DFT results

[r2SCAN] Cl at the Σ17 (530)[001] symmetric tilt grain boundary in bcc Mo, one solute atom per 0.87 nm² (remark: not checked against measurements): free-surface segregation energy, ΔE_seg^FS, relative to substitutional solute in bulk Mo, for the lowest-energy site on either fracture surface (negative = segregation favored) = -6.50 eV